| crystal | symmetry | functional | mass density [g cm⁻³] | energy of cohesion [eV per atom] | density of states at the Fermi level [per eV per atom] |
|---|---|---|---|---|---|
| Ti2N2Se | P-3m1 | r²SCAN | 5.24 | 5.80 | 0.13 |